- wurtzite magnesium telluride, +3% shear strain between [11-20] and [0001]: PET-OMat-S (machine-learned potential) average lattice thermal conductivity at 300 K 11.19 W/(m K), phonon thermal conductivity κ_ph in the plane normal to c at 300 K 10.75 W/(m K), κ_L,c(300 K) 12.08 W/(m K), isotropic average of the lattice thermal conductivity tensor at 300 K in the absence of isotopic disorder 11.63 W/(m K)
- As1 Cu1 Se1 (Pnma): PET-OMat-S (machine-learned potential) average lattice thermal conductivity at 300 K 5.382 W/(m K), isotropic average of the lattice thermal conductivity tensor at 300 K in the absence of isotopic disorder 5.427 W/(m K)
- ferroelectric LN, -1% biaxial strain in the (0001) plane: PET-OMat-S+D3(BJ) (machine-learned potential) average lattice thermal conductivity at 300 K 5.268 W/(m K), phonon thermal conductivity κ_ph in the plane normal to c at 300 K 4.831 W/(m K), κ_L,c(300 K) 6.140 W/(m K), isotropic average of the lattice thermal conductivity tensor at 300 K in the absence of isotopic disorder 5.279 W/(m K); vs observed: unstrained LiNbO3 (R3c): thermal conductivity 4.6 W/(m K), thermal conductivity 4.5 W/(m K) (single crystal, in the basal plane, 300 K), thermal conductivity 4.4 W/(m K) (single crystal, along c, 300 K)
- GaAl2N3 (Immm): r²SCAN (remark: doubtful: two programs disagree under PBEsol) average lattice thermal conductivity at 300 K 26.78 W/(m K), isotropic average of the lattice thermal conductivity tensor at 300 K in the absence of isotopic disorder 26.98 W/(m K)